- orthorhombic NbVO4 (Cmmm): r2SCAN net moment 0.33 μB per atom
- (1 1 0) cubic InMnNi2 surface (Fm-3m), 8.6 Å thick: PW91 net moment 1.12 μB per atom
- (1 1 0) tetragonal AlCuCoW surface (P4mm), 3.9 Å thick: PBEsol net moment 0.21 μB per atom
- MgS, (001)-oriented film, roughly 10 Å in thickness, outermost Mg sites occupied by Mn: PBEsol net moment 1.22 μB per atom
- rhombohedral BiMnSbTe4 (R3m), isolated sheet, 1-layer slab: SCAN net moment 0.71 μB per atom
- (0 0 1) tetragonal Au2Mn surface (I4/mmm), 8.7 Å thick: PBE net moment 1.47 μB per atom
- (1 0 0) orthorhombic CrYO3 surface, 11.2 Å thick: PBE (remark: not the ground state) net moment 0.60 μB per atom
- monoclinic MnNaF4 (P2_1/c): PBEsol+U net moment 0.67 μB per atom
- trigonal TiHfCs2Br6 (P-3m1): PBEsol net moment 0.20 μB per atom
- Fe (Fm-3m): PBEsol net moment 0.00 μB per atom [observed: Fe (Im-3m): saturation moment per atom = 2.22 μB (from saturation magnetisation)]
- FeGeSi (Ima2): PBEsol net moment 0.33 μB per atom
- (1 1 0) orthorhombic Ni3FeB2 surface (Fmm2), 7.3 Å thick: PBE net moment 0.46 μB per atom
- NiFe (P-6m2), (11-20) surface, 4.9 Å film: PBEsol net moment 1.77 μB per atom
- (1 0 0) tetragonal MnKP surface (P4/nmm), 3.8 Å thick: PBE (remark: not the ground state) net moment 1.08 μB per atom
- gamma-Ni: rSCAN net moment 0.71 μB per atom [observed: saturation moment per atom = 0.606 μB (at absolute zero)]
- VMoO5 (P4/n), sheet, 2 layers: r2SCAN+rVV10 net moment 0.14 μB per atom
- (1 1 0) cubic CoBe surface (Pm-3m), 14.5 Å thick: PBEsol net moment 0.23 μB per atom
- monoclinic Ag2Co5 (C2/m): r2SCAN+rVV10 net moment 1.32 μB per atom
- L12 InNi3: PBE net moment 0.17 μB per atom
- Co (Fd-3m): LDA net moment 1.70 μB per atom [observed: Co (phase not stated): saturation moment per atom = 1.72 μB (saturation, low temperature)]
- (1 1 0) B2 FeCo surface, 11.9 Å thick: LDA net moment 2.20 μB per atom
- MnFe2Co (Imm2): PBE net moment 2.03 μB per atom
- Cr, (001)-oriented film, roughly 10 Å in thickness, outermost Cr sites occupied by Ni: PBE (remark: doubtful) net moment 0.39 μB per atom
- trigonal NbTi2Mn3P6 (P-31m): BLYP net moment 0.59 μB per atom